Simulation summary

M-type YTaO4 / DFT (r2SCAN) (remark: doubtful: it includes the strain energy of another functional's geometry) / E − E(P21) -80.22 meV per atom